DFT results

When LuRe2Si2 [I4/mmm] is calculated with r2SCAN, the E_f is -0.5 eV per atom.

We ran DD-r²SCANH with spin-orbit coupling on Cs2NaSbF6 [Fm-3m] and found that its theoretical VBM–CBM gap is 7.3 eV.

When La5DyAl2 [Amm2] is calculated with PBEsol, the density ρ is 6.63 g/cc and the density of states at the Fermi energy is 1.25 per eV per atom.

We ran PBE on Li2IrAl [Fm-3m] and found that its total magnetic moment per atom is 0.0 Bohr magnetons per atom.

When tetragonal platinum(II) sulfide is calculated with HSE06, the theoretical minimum direct band gap is 1.76 eV. In the lab, it shows a band gap of 0.64 eV (thermal gap).

We ran r²SCAN+rVV10 on RuSe2 [Pnnm] and found that its total magnetic moment per atom is 0.0 Bohr magnetons per atom.

We ran PBEsol on YIrH3 [Pm-3m] and found that its atomic volume is 10 Å3/atom.

We ran PBEsol on BaGaH [R-3m] and found that its electrical resistivity due to phonon scattering at 300 K along the least resistive direction is 50.07 micro-ohm cm, its ratio of the resistivity along the least conductive direction to that along the most conductive is 1.64, its phonon-limited electrical resistivity at 77 K from the Ziman formula is 10.59 micro-ohm cm, its phonon-limited (1/ρ)(dρ/dT) at T = 300 K is 0.37 % per K, its τ_Drude(300 K) is 13.1 fs and its PBEsol plasma energy is 2.54 eV.

We ran PBEsol, from the optical spectrum on AgOsO3 [Fd-3m] (wavelength: 555, thickness: 200) and found that its Drude plasma frequency is 2.87 eV.

We ran r²SCAN, averaged at 300 K on KMo2SbO8 [P-1] and found that its direction-averaged hole mass is 1.34 m₀.

We ran HSE06 on RbNa3TiS4 [R3m] and found that its total magnetic moment per atom is 0.0 Bohr magnetons per atom.

We ran r²SCAN+rVV10 on alpha-tin selenide and found that its E_f is -0.5 eV per atom. Experimentally, it has a formation enthalpy of -21.7 kcal/mol (298 K, hot-zone calorimetry).

We ran r²SCAN+rVV10 on LiBr2 [I4/mmm] (remark: without LO-TO splitting) and found that its ω_max(Γ) is 297 cm-1.

When Mg13Zn5Te6O36 [P1] is calculated with r²SCAN, averaged at 300 K, the direction-averaged hole mass is 6.66 m₀.

We ran r2SCAN on SrN (strontium mononitride) [C2/m] and found that its total magnetic moment per atom is 0.0 Bohr magnetons per atom.

When CsInF4 [P4/mmm] is calculated with r2SCAN (remark: without LO-TO splitting), the ω_max(Γ) is 530 cm-1.